{"formula": "Ge3TeSe2", "sg": "P2_1/m", "xc": "r2SCAN + SOC", "remark": "The undoped crystal's own electrons and holes change the coefficient by 10 μV/K or more up to 10¹⁸ per cm³ at 300 K, up to 10¹⁹ at 600 K and up to 10²⁰ at 900 K, and the second set's often at heavier doping and lower temperature too. Those values, of which some even have their sign reversed, hang on the gap, and on giving electrons and holes the same relaxation time. r2SCAN usually makes a gap too narrow. HSE06 gives these bands a gap of 0.42 eV", "intrinsic Seebeck coefficient at 300 K with DOS scattering [μV/K]": -363, "intrinsic Seebeck coefficient at 600 K with DOS scattering [μV/K]": -179, "intrinsic Seebeck coefficient at 900 K with DOS scattering [μV/K]": -94}
{"formula": "Ti3TaN4", "sg": "Pm-3m", "xc": "PBEsol + SOC", "plasma frequency [eV]": 8.5, "root-mean-square Fermi velocity [×10⁶ m/s]": 0.80, "total DOS at the Fermi level (both spins) [per eV per atom]": 0.42, "dimensionless electron–phonon coupling (EPC) strength λ": 0.96, "transport e-ph coupling strength (λtr)": 1.36, "phonon energy at 50% of the integrated transport EPC strength λtr [meV]": 24}
{"formula": "cesium beryllium borate fluoride", "sg": "R32", "case": "evaluated at temperature T = 300 K", "xc": "r²SCAN", "lattice heat conductivity [W/mK]": 3.3, "phonon thermal conductivity of the isotopically pure crystal [W/mK]": 3.3, "phonon thermal conductivity for a grain size of 100 nm [W/mK]": 3.0, "thermal diffusivity of the lattice [mm²/s]": 1.7, "volumetric heat capacity at constant volume [MJ/(m³ K)]": 1.91, "heat-capacity-weighted relative anharmonic linewidth (% of phonon frequency)": 3.8}
{"formula": "RhAg2F8", "sg": "C2/m", "xc": "r²SCAN", "remark": "has imaginary modes", "maximum imaginary frequency in the phonon spectrum (given as negative) [cm-1]": -47}
{"formula": "CuAl5Se8", "sg": "C2", "xc": "r²SCAN", "r.m.s. amplitude of vibration of copper parallel to the a axis at 298 K [Å]": 0.134, "Cu rms displacement from equilibrium along b, ⟨u_b²⟩^(1/2), at 298 K [Å]": 0.132, "Cu c-axis RMS displacement at 298 K [Å]": 0.132, "r.m.s. amplitude of vibration of aluminum parallel to the a axis at 298 K [Å]": 0.101, "Al rms displacement from equilibrium along b, ⟨u_b²⟩^(1/2), at 298 K [Å]": 0.099, "Al c-axis RMS displacement at 298 K [Å]": 0.100}
{"formula": "NiNbB2", "sg": "Pnma", "xc": "r²SCAN", "elastic compliance S11 at 0 K [1/TPa]": 2.46, "elastic compliance S22 at 0 K [1/TPa]": 2.65, "elastic compliance S33 at 0 K [1/TPa]": 2.13, "elastic compliance S12 at 0 K [1/TPa]": -0.90, "elastic compliance S13 at 0 K [1/TPa]": -0.28, "elastic compliance S23 at 0 K [1/TPa]": -0.63}
{"formula": "Rb2Zr3OF12", "sg": "R-3m", "xc": "r²SCAN", "electronic contribution to the dielectric constant": 2.51, "lattice contribution to the permittivity ε_latt": 7.45, "refractive index (RI)": 1.58, "Δn": 0.029, "R (below Eg)": 0.051, "electronic part of the polarisability (αel) [Å³ per formula unit]": 20.6}
{"formula": "ZnCdS2", "sg": "P-4m2", "xc": "r²SCAN", "remark": "signs depend on the cell's orientation", "r51^el [pm/V]": 1.67, "r13^el [pm/V]": 1.70}
{"formula": "Ga2Ca3N4", "sg": "C2/m", "case": "evaluated at temperature T = 300 K", "xc": "r²SCAN", "50% thermal conductivity accumulation frequency [cm-1]": 80, "90% thermal conductivity accumulation frequency [cm-1]": 225}
{"formula": "Ca3P3N7", "sg": "P2/c", "case": "evaluated at temperature T = 300 K", "xc": "r²SCAN", "median vg (heat carriers, lowest-κ direction) [km/s]": 1.9, "median phonon lifetime (heat-carrying modes, minimum-κ direction) [ps]": 1.4}
{"formula": "CuAlGeS4", "sg": "I-4", "case": "at 300 K", "xc": "r²SCAN", "median MFP of heat-carrying phonons [nm]": 140, "median group speed of heat-conducting phonon modes [km/s]": 2.9, "median relaxation time of heat-carrying phonons [ps]": 39}
{"formula": "Mg2CaSbAs", "sg": "P3m1", "xc": "r2SCAN + SOC", "remark": "The undoped crystal's own electrons and holes change the coefficient by 10 μV/K or more up to 10¹⁸ per cm³ at 900 K, and the second set's often at heavier doping and lower temperature too. Those values hang on the gap, and on giving electrons and holes the same relaxation time. r2SCAN usually makes a gap too narrow. HSE06 gives these bands a gap of 1.36 eV", "thermoelectric power of the undoped crystal at 600 K [μV/K]": -230, "thermoelectric power of the undoped crystal at 900 K [μV/K]": -210}